Simulation summary

Task: estimate the DFT (PBEsol) result for fluorite-type strontium dichloride (+2% (001) biaxial strain).
Answer: electron effective mass 0.38 electron masses

Q: What does PBE+D3(BJ) give for CdZnSSe [P3m1] ([0001] axis strained uniaxially by +3.6%)?
A: The electron effective mass is 0.09 electron masses.

Task: estimate the DFT (r2SCAN) result for GaSc2BN4 [Pm] (on the lattice of GaAl2BN4).
Answer: electron effective mass 0.60 electron masses

Q: What does DFT (PBEsol) give for hafnium tin oxide (Hf<sub>2</sub>SnO<sub>6</sub>) [P-3m1] (under an applied pressure of 5 GPa)?
A: The electron effective mass is 0.61 electron masses.

Q: What does DFT (PBE) give for Pb<sub>2</sub>SbTaO<sub>6</sub> [Pmm2]?
A: The electron effective mass is 0.49 electron masses.

Q: What does WC give for Mg<sub>4</sub>GeSiO<sub>8</sub> [P3m1] ([0001] axis strained uniaxially by +0.8%)?
A: The electron effective mass is 0.41 electron masses.

Task: estimate the DFT (PBE) result for a sheet of ScSbSeSTe (+1% biaxial strain in its plane).
Answer: electron effective mass 0.34 electron masses

Q: What does DFT (PBE) give for PbAs<sub>2</sub>S<sub>4</sub> [Pnma]?
A: The electron effective mass is 0.26 electron masses.

Q: What does mBJ give for Pb<sub>5</sub>SSe<sub>4</sub> [Immm] (+3.6% strain along [001], no Poisson relaxation)?
A: The electron effective mass is 0.20 electron masses.

Q: What does DFT (PBE) give for a sheet of WMoSe4 (+0.75% uniaxial strain along a shortest lattice vector)?
A: The electron effective mass is 0.44 electron masses.

Task: estimate the GFN1-xTB (tight binding) result for TiO2 [P6222] (+1% biaxial strain in the (10-10) plane).
Answer: electron effective mass 2.08 electron masses
Experiment gives unstrained TiO2 (anatase, I41/amd) an electron mass of 1 m_e (approximate).

Task: estimate the PBE+D3(BJ) result for stannite-type CuZn<sub>2</sub>GaS<sub>4</sub> ([001] axis strained uniaxially by -1%).
Answer: electron effective mass 0.16 electron masses